{"formula": "Co4 Mn1 Ta1 Ti2", "sg": "P4/mmm", "xc": "r²SCAN", "largest site-resolved magnetic moment [μB]": 3.60, "μ_0M_s [T]": 0.85, "absolute value of the spin polarization at EF [%]": 74, "energy of the lowest non-ferromagnetic order relative to the ferromagnetic state [meV per magnetic atom]": 43}
{"formula": "Pt1 Rb6 Te2", "sg": "Immm", "xc": "r2SCAN+rVV10", "bulk modulus B [GPa]": 14}
{"formula": "O4 Sn1 V1", "sg": "Cmmm", "xc": "r2SCAN+rVV10", "shear modulus G [GPa]": 117, "elastic modulus [GPa]": 301}
{"formula": "Ir1 Mn1 Se1", "sg": "F-43m", "xc": "r²SCAN", "bulk modulus B [GPa]": 135}
{"formula": "CaGdAlO4", "sg": "I4mm", "experiment": "CaGdAlO4 (I4/mmm): band gap 4.5 eV (single crystal)", "xc": "HSE", "calculated electronic band gap [eV]": 4.98}
{"formula": "Al1 Be4 C4 N1 Si2", "sg": "P3m1", "case": "(11-20) slab", "xc": "r²SCAN", "E_surf [J/m²]": 2.41}
{"formula": "Cs1 Pd4 Se1 Te1", "sg": "Amm2", "xc": "RPBE", "remark": "on (001)", "PZC (RPBE) [V]": -2.33, "areal double-layer capacitance Cdl from DFT-RPBE [μF/cm²]": 11.2}
{"formula": "Ag1 Ba1 Sc1 Se3", "sg": "Cmcm", "xc": "r²SCAN", "density ρ [g/cm^3]": 5.70, "signed distance to the hull of all other phases (positive above) [meV/atom]": 30, "cohesive energy [eV atom⁻¹]": 4.41}